## Ge(111)-H surface with 1.6 nm⁻² of additional adsorbed H on top of one H per top Ge atom, removal of one surface atom as GeH4(g), 1.25 nm² surface cell
r2SCAN+rVV10 results
remark: not checked against measurements; a rebuilt layer, which a real surface needn't reach; an upper bound
lowest removal energy found among the sites, with any ligands supplied by the surface: 2.70 eV